cubic NpTe (Fm-3m, No. 225), (110) surface, film 8.6 angstroms in thickness
functional: DFT (PBEsol)
density of states within about 0.2 eV of the Fermi energy: 4.295 states/eV per atom
max. atomic spin moment ms: 4.053 μB